Calculated properties

InAlPSb (R3m) (biaxial ε_∥ = -2%, (0001) plane) was studied in LDA, where its strain along the (0001) plane normal equals 1.301 %.

wurtzite aluminum arsenide (biaxial ε_∥ = +1.5%, (0001) plane) was studied in GGA-PBEsol, where its strain along the (0001) plane normal equals -0.722 %.